Calculated properties

Crystal	Symmetry	Method	Remark	Mixing enthalpy with respect to R-3 MgTiO₃ and R-3 GeTiO₃ [meV/atom]
MgGeTi₂O₆	#146	DFT (LDA)	doubtful: it includes the strain energy of another functional's geometry	63.31